DFT results

Formula  Space group  Functional  Atomic volume [A^3/atom]
Mg2SnSiN4  Pc, No. 7  PET-OMat-S+D3(BJ) (machine-learned potential)  12